ferroelectric Pca2_1 Hf0.5Zr0.5O2(001) film sandwiched between V-terminated VN(111) electrodes under short-circuit conditions, 8 cation planes thick, ordered alloy, rock-salt VN strained to fit the film, abrupt single-domain model, polarization counted from cubic fluorite, polarized from bottom to top, with one O moved from the film's outermost layer into the electrode at the bottom interface, one per 79 Å², neutral cell
functional: PBEsol on r2SCAN+rVV10 geometries
remark: the same calculation in r2SCAN+rVV10 missed its lab check; an electrode reconstructed; the defect may be spread over several sites
total-energy change for uptake of that oxygen atom by the electrode: 0.98 eV

ferroelectric Pca2_1 Hf0.5Zr0.5O2(001) film sandwiched between Hf-terminated HfN(111) electrodes under short-circuit conditions, 8 cation planes thick, ordered alloy, rock-salt HfN strained to fit the film, abrupt single-domain model, polarization counted from cubic fluorite, polarized from bottom to top, with one O moved from the film's outermost layer into the electrode at the top interface, one per 79 Å², neutral cell
functional: r2SCAN+rVV10
remark: this method missed its lab check; the electrode is strained by up to 5.3%; the film became distorted at an interface
total-energy change for uptake of that oxygen atom by the electrode: 6.50 eV

shorted metal-ferroelectric-metal structure of Pca2_1 HfO2(001) with Ir(110) as top and bottom electrodes, 8 cation planes thick, fcc Ir strained to fit the film, abrupt single-domain model, polarization counted from cubic fluorite, polarized from bottom to top, with one O moved from the film's outermost layer into the electrode at the top interface, one per 79 Å², neutral cell
functional: r2SCAN+rVV10
remark: this method missed its lab check; an electrode reconstructed; the defect may be spread over several sites
total-energy change for uptake of that oxygen atom by the electrode: 4.57 eV

a shorted capacitor of polar (Pca21) Hf0.5Zr0.5O2 (001) between Ag(111) electrodes, 8 cation planes thick, ordered alloy, fcc Ag strained to fit the film, abrupt single-domain model, polarization counted from cubic fluorite, polarized from bottom to top, with one O moved from the film's outermost layer into the electrode at the bottom interface, one per 79 Å², neutral cell
functional: LDA on r2SCAN+rVV10 geometries
remark: the same calculation in r2SCAN+rVV10 missed its lab check
total-energy change for uptake of that oxygen atom by the electrode: 2.83 eV

shorted metal-ferroelectric-metal structure of Pca2_1 Hf0.5Zr0.5O2(001) with Pd(110) as top and bottom electrodes, 8 cation planes thick, ordered alloy, fcc Pd strained to fit the film, abrupt single-domain model, polarization counted from cubic fluorite, polarized from bottom to top, with one O moved from the film's outermost layer into the electrode at the top interface, one per 79 Å², neutral cell
functional: PBEsol on r2SCAN+rVV10 geometries
remark: the same calculation in r2SCAN+rVV10 missed its lab check; an electrode reconstructed; the defect may be spread over several sites
total-energy change for uptake of that oxygen atom by the electrode: 3.46 eV

ferroelectric Pca2_1 ZrO2(001) film sandwiched between O-terminated RuO2(100) electrodes under short-circuit conditions, 8 cation planes thick, rutile RuO2 strained to fit the film, abrupt single-domain model, polarization counted from cubic fluorite, polarized from bottom to top, with one O moved from the film's outermost layer into the electrode at the bottom interface, one per 80 Å², neutral cell
functional: LDA on r2SCAN+rVV10 geometries
remark: the same calculation in r2SCAN+rVV10 missed its lab check; an electrode reconstructed; an energy is sensitive to spin; includes a change in the film far from the defect; the film's middle turned into the tetragonal phase
total-energy change for uptake of that oxygen atom by the electrode: 4.82 eV

a shorted capacitor of polar (Pca21) HfO2 (001) between Ru(0001) electrodes, 8 cation planes thick, hcp Ru strained to fit the film, abrupt single-domain model, polarization counted from cubic fluorite, polarized from bottom to top, with one O moved from the film's outermost layer into the electrode at the top interface, one per 79 Å², neutral cell
functional: PBEsol with a finer k-mesh on r2SCAN+rVV10 geometries
remark: the same calculation in r2SCAN+rVV10 missed its lab check; the electrode is strained by up to 6.4%
total-energy change for uptake of that oxygen atom by the electrode: 4.17 eV

a shorted capacitor of polar (Pca21) Hf0.5Zr0.5O2 (001) between Hf(0001) electrodes, 8 cation planes thick, ordered alloy, hcp Hf strained to fit the film, abrupt single-domain model, polarization counted from cubic fluorite, polarized from bottom to top, with one O moved from the film's outermost layer into the electrode at the top interface, one per 79 Å², neutral cell
functional: PBEsol with a finer k-mesh on r2SCAN+rVV10 geometries
remark: the same calculation in r2SCAN+rVV10 missed its lab check; the electrode is strained by up to 5.1%
total-energy change for uptake of that oxygen atom by the electrode: -0.53 eV